## initially bare amorphous Al2O3, after replacing 5.4 O per nm² by S, 1.11 nm² cell
r2SCAN+rVV10 results
remark: a rebuilt layer, which a real surface needn't reach; one patch of a glass that a learned potential made
vacuum-referenced VBM of the slab's upper half: -6.93 eV
lowest unoccupied eigenvalue of the upper half of the slab, aligned to the vacuum level: -3.94 eV